DFT results

| crystal | case | theory | remark | result |
|---|---|---|---|---|
| surface reaction AlH(CH₃)₂* + CuI* → AlH(CH₃)₂I* + Cu* on an Al/Cu-terminated θ-CuAl₂(101) slab | - | optB88-vdW//rev-vdW-DF2 | the same calculation in rev-vdW-DF2 missed its lab check | ΔE‡ from the separately adsorbed reactants 0.52 eV |
| H transfer from adsorbed N₂H₄ to adsorbed acac, giving Hacac* + NH₂NH*, on Ir(100) | Hacac: acetylacetone (enol), acac: acetylacetonate | r2SCAN+rVV10//rev-vdW-DF2 | the same calculation in rev-vdW-DF2 missed its lab check; the barrier may be too low, as DFT didn't follow the whole path | ΔE‡ from the separately adsorbed reactants 0.97 eV |
| the reaction TaCp2* + H* → Ta(Cp)* + CpH* on N-terminated ε-TaN(10-11) | - | r2SCAN+rVV10//rev-vdW-DF2 | the same calculation in rev-vdW-DF2 missed its lab check; the barrier may be far too high, as the path may not begin at the reactant's lowest pose | ΔE‡ from the separately adsorbed reactants 3.46 eV |
| reaction of adsorbed CH₃CH₂OH with adsorbed O to give adsorbed CH₃CH₂O and adsorbed OH on Mo(110) pre-covered with 10.7 O atoms per nm² | A = 1.12 nm² | r2SCAN+rVV10//rev-vdW-DF2 | the same calculation in rev-vdW-DF2 missed its lab check on clean surfaces' barriers; the layer has a lower arrangement that the search missed; the layer rearranges into a higher form than its reference, and a lower one may exist | ΔE‡ from the separately adsorbed reactants 0.69 eV; Ea of the reverse step, with the products adsorbed apart as the reference 1.43 eV; ΔETS relative to the clean surface (gas-phase reference for both) 0.77 eV |
| Al(C₂H₅)₃ + RuF₅ → Al(C₂H₅)₃F + RuF₄ reaction with all species adsorbed on Al/Ru-terminated RuAl(110) | - | r2SCAN+rVV10//rev-vdW-DF2 | the same calculation in rev-vdW-DF2 missed its lab check; the slab's lower magnetic state isn't used; further bonds break past the saddle | ΔE‡ from the separately adsorbed reactants 0.36 eV |
| TiBr₄* + SiI₃* → TiBr₃* + SiBrI₃* on Si-terminated C49-phase TiSi₂(021), indexed in the a < c < b setting | - | rev-vdW-DF2 | this method missed its lab check; an adsorbed state has a lower form, perhaps behind a barrier; the surface itself rearranges; an adsorbate has partly split; close to its periodic image, so may depend on the cell's size; only an estimate, as no saddle converged; further bonds break past the saddle | ΔE‡ from the separately adsorbed reactants 0.72 eV |
| the reaction Ni(CH2CHCH2)2* + H* → Ni(CH2CHCH2)* + CH3CHCH2* on Ni-terminated δ-Ni2Si(100) (axes b < a < c) precovered with 7.6 H per nm² | 1.05 nm² cell | r2SCAN+rVV10//rev-vdW-DF2 | the same calculation in rev-vdW-DF2 missed its lab check on clean surfaces' barriers; the layer rearranges into a higher form than its reference, and a lower one may exist | ΔE‡ from the separately adsorbed reactants 0.55 eV |
| reaction PtCl2(CO)2* + H* → PtCl(CO)2* + HCl* on Si-terminated PtSi(011) (axes b < a < c) precovered with 2.5 H per nm² | A = 1.58 nm² | optB88-vdW//rev-vdW-DF2 | the same calculation in rev-vdW-DF2 missed its lab check on clean surfaces' barriers; a pose with a barely broken bond is lower; an adsorbed state may be short-lived; it may split as it lands; the barrier may be too high, as the path starts above the reactants' lowest state | ΔE‡ from the separately adsorbed reactants 1.04 eV |
| Al(N(CH₃)₂)2* + CuCl* → Al(N(CH₃)₂)2Cl* + Cu* on Al/Cu-terminated η2-CuAl(001), axes b < c < a | - | optB88-vdW//rev-vdW-DF2 | the same calculation in rev-vdW-DF2 missed its lab check | ΔE‡ from the separately adsorbed reactants 1.06 eV |
| the reaction Al(CH3)2ClF* + ZrF3* → Zr(CH3)F3* + Al(CH3)ClF* on Al-terminated D023-ZrAl3(110) | - | optB88-vdW//rev-vdW-DF2 | the same calculation in rev-vdW-DF2 missed its lab check; the saddle is only one stage's, and another may be higher; the barrier may be too low, as DFT didn't follow the whole path; DFT didn't follow the whole path | ΔE‡ from the separately adsorbed reactants 0.93 eV |
| reaction RhCl(CO)2* + Si* → Rh(CO)2* + SiCl* on Si-terminated MnP-type RhSi(011) (axes b < a < c) precovered with 12.6 Si per nm² | A = 1.58 nm² | optB88-vdW//rev-vdW-DF2 | the same calculation in rev-vdW-DF2 missed its lab check on clean surfaces' barriers; the surface itself rearranges; an adsorbed state may be short-lived; it may split as it lands; the search may have missed a lower arrangement of the layer | ΔE‡ from the separately adsorbed reactants 0.42 eV |
| Ni(TMEDA)Cl₂* + AlH₂* → Ni(TMEDA)Cl* + AlH₂Cl* on Al-terminated NiAl(100) | tmeda: tetramethylethylenediamine | RPBE//rev-vdW-DF2 | the barrier may be too low, as DFT didn't follow the whole path; the barrier may be far too high, as the path may not begin at the reactant's lowest pose | ΔE‡ from the separately adsorbed reactants 0.56 eV |
| reaction SiBr* + H* → HBr* + Si* on Mo/Si-terminated tetragonal MoSi2(110) | - | rev-vdW-DF2 | this method missed its lab check; the path's real top is probably higher; only an estimate, as no saddle converged | ΔE‡ from the separately adsorbed reactants 1.22 eV |
| reaction ZrF₄* + SiI₃* → ZrF₃* + SiFI₃* on Si-terminated ZrSi₂(021) (axes c < a < b) | - | optB88-vdW//rev-vdW-DF2 | the same calculation in rev-vdW-DF2 missed its lab check; further bonds break past the saddle | ΔE‡ from the separately adsorbed reactants 0.90 eV |
| the reaction Rh(cod)(Cp)* + O* → Rh(cyclo[CCH2CH2CHCHCH2CH2CH])(Cp)* + OH* on Rh(100) | cod: 1,5-cyclooctadiene | rev-vdW-DF2 | this method missed its lab check | ΔE‡ from the separately adsorbed reactants 1.50 eV |
| Ni(N,N,N',N'-tetramethylethylenediamine)Cl₂* + B* → Ni(N,N,N',N'-tetramethylethylenediamine)Cl* + BCl* on Ni(111) | tmeda: tetramethylethylenediamine | r2SCAN+rVV10//rev-vdW-DF2 | the same calculation in rev-vdW-DF2 missed its lab check; the path may rise further; only an estimate, as no saddle converged | ΔE‡ from the separately adsorbed reactants 0.05 eV |
| elementary step CH₃C(CH)O* + O* → CH₃C(C)O* + OH* on Pt(111) | - | optB88-vdW//rev-vdW-DF2 | the same calculation in rev-vdW-DF2 missed its lab check; a lower path, on which other bonds change too, may exist | ΔE‡ from the separately adsorbed reactants 1.45 eV |
| reaction Mo(N(CH3)2)3(NH2)* + H* → Mo(N(CH3)2)2(NH2)* + HN(CH3)2* on Mo/N-terminated β-Mo2N(001) | - | optB88-vdW//rev-vdW-DF2 | the same calculation in rev-vdW-DF2 missed its lab check; the saddle is only one stage's, and another may be higher; DFT didn't follow the whole path | ΔE‡ from the separately adsorbed reactants 1.76 eV |
| reaction Ni(Cp)* + H* → Ni* + CpH* on Al-terminated Ni2Al3(10-11) | - | optB88-vdW//rev-vdW-DF2 | the same calculation in rev-vdW-DF2 missed its lab check; the saddle is only one stage's, and another may be higher; DFT didn't follow the whole path | ΔE‡ from the separately adsorbed reactants 2.20 eV |